DFT results

orthorhombic MgNi5P3 (Cmcm, orthorhombic) / r2SCAN meta-GGA / (ρλ)_max (worst transport axis) 32.6 ×10⁻¹⁶ Ω m²